Simulation summary

a-Ge₅P₁₅S₃₅Te₄₅ by r²SCAN with HSE06's shift (remark: a learned potential made the glass) → refractive index (1550 nm) 3.314
a-As₄₀S₅Se₄₅Te₁₀ by r²SCAN with HSE06's shift (remark: a learned potential made the glass) → refractive index (1550 nm) 3.021